We ran PBEsol on Zn$_3$HgS$_4$ in P3m1, trigonal and found that its directional harmonic mean hole mass ⟨1/m$_h$*⟩⁻¹ is 0.407 m₀.
We ran PBE+D3 on Al$_2$SeS in R3m, rhombohedral and found that its directional harmonic mean hole mass ⟨1/m$_h$*⟩⁻¹ is 0.541 m₀, its Voigt–Reuss–Hill shear modulus is 19.43 GPa, its Hill-averaged Young's modulus is 48.64 GPa, its single-crystal elastic constant C11 is 101.8 GPa and its single-crystal elastic constant C12 is 25.86 GPa.
We ran PBEsol on HfSn$_3$O$_8$ in R-3m, rhombohedral and found that its directional harmonic mean hole mass ⟨1/m$_h$*⟩⁻¹ is 1.703 m₀.
When α-cristobalite SiO2 in P41212 (at 3 GPa) is calculated with PBEsol, the directional harmonic mean hole mass ⟨1/m$_h$*⟩⁻¹ is 1.957 m₀.
When BaSnHf$_2$O$_6$ in P4/mmm, tetragonal is calculated with PBEsol (remark: doubtful), the directional harmonic mean hole mass ⟨1/m$_h$*⟩⁻¹ is 0.833 m₀.
When Cs$_2$PbSnI$_6$ in P4/mmm, tetragonal is calculated with PBE, the directional harmonic mean hole mass ⟨1/m$_h$*⟩⁻¹ is 0.096 m₀.
We ran PBE+U on HfSnO$_4$ in Pmc2$_1$, orthorhombic (same cell size and shape as HfTiO$_4$) (remark: doubtful) and found that its directional harmonic mean hole mass ⟨1/m$_h$*⟩⁻¹ is 5.518 m₀.
We ran LAK on Li2SnWO6 in R3 and found that its directional harmonic mean hole mass ⟨1/m$_h$*⟩⁻¹ is 2.601 m₀.